Calculated properties

## GeMnRuTi (I-4m2, #119)
r²SCAN results
PDOS(EF) of titanium 3d orbitals per eV per atom of Ti: 0.37
PDOS(EF) of manganese 3d orbitals per eV per atom of Mn: 0.47
PDOS(EF) of ruthenium 4d orbitals per eV per atom of Ru: 0.20
PDOS(EF) of germanium 4s orbitals per eV per atom of Ge: 0.011
PDOS(EF) of germanium 4p orbitals per eV per atom of Ge: 0.043

## HfMgScZr3 (P21/m, #11)
r²SCAN results
PDOS(EF) of scandium 3d orbitals per eV per atom of Sc: 0.79
PDOS(EF) of hafnium 5d orbitals per eV per atom of Hf: 0.72
PDOS(EF) of zirconium 4d orbitals per eV per atom of Zr: 0.77

## Cr5MnTa6 (Immm, #71)
r²SCAN results
PDOS(EF) of tantalum 5d orbitals per eV per atom of Ta: 0.42
PDOS(EF) of chromium 3d orbitals per eV per atom of Cr: 0.89
PDOS(EF) of manganese 3d orbitals per eV per atom of Mn: 0.53

## Fe2Ni5Rh4 (C2/m, #12)
r²SCAN results
PDOS(EF) of iron 3d orbitals per eV per atom of Fe: 0.52
PDOS(EF) of nickel 3d orbitals per eV per atom of Ni: 0.79
PDOS(EF) of rhodium 4d orbitals per eV per atom of Rh: 0.82

## Hf2NiSi2 (C2/m, #12)
r²SCAN results
PDOS(EF) of hafnium 5d orbitals per eV per atom of Hf: 0.88
PDOS(EF) of nickel 3d orbitals per eV per atom of Ni: 0.49
PDOS(EF) of silicon 3p orbitals per eV per atom of Si: 0.15

## Fe2MnV3 (P4/mmm, #123)
r²SCAN results
PDOS(EF) of vanadium 3d orbitals per eV per atom of V: 0.46
PDOS(EF) of manganese 3d orbitals per eV per atom of Mn: 0.26
PDOS(EF) of iron 3d orbitals per eV per atom of Fe: 0.27

## Ba3PdGa3 (Cmcm)
r²SCAN results
PDOS(EF) of barium 5d orbitals per eV per atom of Ba: 0.67
PDOS(EF) of palladium 4d orbitals per eV per atom of Pd: 0.18
PDOS(EF) of gallium 4s orbitals per eV per atom of Ga: 0.029
PDOS(EF) of gallium 4p orbitals per eV per atom of Ga: 0.65

## PtY2 (Pnma, #62)
r²SCAN results
PDOS(EF) of yttrium 4d orbitals per eV per atom of Y: 1.02
PDOS(EF) of platinum 5d orbitals per eV per atom of Pt: 0.14